When a free-standing (111) film of 5 cation layers cut from polar orthorhombic (Pca21) HfO2 (polar axis c, with 4 HF taken up on each face per 45 Å² cell) is calculated with r2SCAN+rVV10 (remark: not checked against measurements), the spacing between cation layers 1 and 2 (counted from the polarization's positive face) is 3.033 Å, the spacing between cation layers 2 and 3 (counted from the polarization's positive face) is 2.946 Å, the spacing between cation layers 3 and 4 (counted from the polarization's positive face) is 2.960 Å and the spacing between cation layers 4 and 5 (counted from the polarization's positive face) is 2.945 Å.

When a vacuum-separated ZrO2 (111) slab containing 5 cation planes and constructed from the non-centrosymmetric orthorhombic structure (space group Pca2_1) (polar axis along c, 2 O per surface replaced by 2 F each, per 46 Å² cell) is calculated with r2SCAN+rVV10 (remark: not checked against measurements; it may have no barrier to the lower form; only metastable), the spacing between cation layers 1 and 2 (counted from the polarization's positive face) is 3.030 Å, the spacing between cation layers 2 and 3 (counted from the polarization's positive face) is 3.003 Å, the spacing between cation layers 3 and 4 (counted from the polarization's positive face) is 2.996 Å and the spacing between cation layers 4 and 5 (counted from the polarization's positive face) is 3.006 Å.